Computed values

r²SCAN gives Ir<sub>2</sub>RbF<sub>11</sub> (Ibam, orthorhombic) a ⟨q<sub>Bader</sub>⟩(Rb) of 0.96 e, a ⟨q<sub>Bader</sub>⟩(Ir) of 2.52 e and a ⟨q<sub>Bader</sub>⟩(F) of -0.55 e.